Calculated properties

We ran DFT-PBEsol on YSc6InN8 (C2/m) (+1% biaxial strain in the (001) plane) and found that its volume per atom is 12.0 Å³ per atom.

When orthorhombic Co5CuTi6 (Cmmm) ((100) plane strained biaxially by +2%) is calculated with DFT-PBEsol, the volume per atom is 13.1 Å³ per atom.

When hexagonal MgAuBi (P63/mmc) is calculated with DFT-HSE06, the volume per atom is 23.0 Å³ per atom.

We ran DFT-PBEsol on Mo3Pt3Co2 (Pmm2) and found that its volume per atom is 14.0 Å³ per atom.